| compound | space group | theory | remark | mean Fermi speed [10⁵ m/s] |
|---|---|---|---|---|
| IrSi | P4/nmm | DFT (r2SCAN) | doubtful | 4.904 |